[r²SCAN+D3(BJ)-ATM] ordered MgZnSn0.5Si0.5O4 (Imm2): ε(0) = 12